Calculated properties

r2SCAN+rVV10 run on clean rutile TiO2(110) surface, etch step *OH + *OH → *O + H2O(g) (H2O forming from OH and a neighbouring OH; once the site has reacted with 2 HF), 1.15 nm² cell (remark: sensitive to the slab's thickness) finished: atomic charge of the reacting H atom at the transition state from Bader analysis = 0.63 e
r2SCAN+rVV10 run on α-cristobalite SiO2(101) at a coverage of 4.9 NH2 nm⁻², reaction N-H* + Sn(NMe2)4 → N-Sn(NMe2)3* + HNMe2 (first ligand exchange), 1.63 nm² cell (remark: the surface is metastable, as it has a lower form) finished: Bader partial charge of the reacting hydrogen atom at the transition state = 0.50 e, Bader partial charge of the reacting tin atom at the transition state = 2.19 e
r2SCAN+rVV10 run on amorphous Si3N4 with 4.3 NH2 and 4.3 NH per nm², reaction N-H* + HfCl4 → N-HfCl3* + HCl at a full inhibitor layer of trichloro(propyl)silane (bound by Si(nPr)Cl3 + H* → SiC3H7Cl2* + HCl; 2.6 per nm²), 1.16 nm² cell (remark: an unconfirmed saddle; one patch of a glass that a learned potential made; the slab has a lower form) finished: atoms-in-molecules (AIM) charge of the reacting H atom at the transition state = 0.43 e, atoms-in-molecules (AIM) charge of the reacting Hf atom at the transition state = 2.45 e, atoms-in-molecules (AIM) charge of the reacting Cl atom at the transition state = -0.59 e
r2SCAN+rVV10 run on hydroxylated m-ZrO2(-111) with 4.5 bridging OH/nm², reaction O-H* + HfCl4 → O-HfCl3* + HCl at a full inhibitor layer of aniline (bound by aniline + OH* → C6H6N* + H2O; 2.3 per nm²), 1.33 nm² cell (remark: an unconfirmed saddle) finished: atoms-in-molecules (AIM) charge of the reacting H atom at the transition state = 0.38 e, atoms-in-molecules (AIM) charge of the reacting Hf atom at the transition state = 2.55 e, atoms-in-molecules (AIM) charge of the reacting Cl atom at the transition state = -0.37 e
r2SCAN+rVV10 run on bare Ru(0001), reaction [C4H10O3P]H* + HfCl4 → [C4H10O3P]HfCl3* + HCl at a full inhibitor layer of butylphosphonic acid (bound by BuPO3H2 → PC4H10O3* + ½ H2; 5.7 per nm²), 1.57 nm² cell (remark: an unconfirmed saddle; the reference layer relaxed to a lower form) finished: atoms-in-molecules (AIM) charge of the reacting H atom at the transition state = 0.61 e, atoms-in-molecules (AIM) charge of the reacting Hf atom at the transition state = 2.40 e, atoms-in-molecules (AIM) charge of the reacting Cl atom at the transition state = -0.62 e
r2SCAN+rVV10 run on amorphous HfO2 surface with an OH density of 6.7 nm⁻², reaction O-H* + HfI4 → O-HfI3* + HI at a full inhibitor layer of aniline (bound by aniline + OH* → C6H6N* + H2O; 4.2 per nm²), 1.19 nm² cell (remark: one patch of a glass that a learned potential made) finished: atoms-in-molecules (AIM) charge of the reacting H atom at the transition state = 0.14 e, atoms-in-molecules (AIM) charge of the reacting Hf atom at the transition state = 2.32 e, atoms-in-molecules (AIM) charge of the reacting I atom at the transition state = -0.10 e